{"formula": "C6H8P2O4S", "sg": "P21/m", "xc": "HSE06+D3", "theoretical band gap [eV]": 2.03}
{"formula": "CrSn3", "sg": "I4/mmm", "xc": "PET-OMat-S (machine-learned potential)", "shear modulus (Hill average) [GPa]": 10.02, "Young's modulus (Hill average) [GPa]": 28.31, "elastic constant C11 [GPa]": 69.20, "elastic constant C12 [GPa]": 46.65, "elastic constant C13 [GPa]": 44.79, "elastic constant C33 [GPa]": 76.12}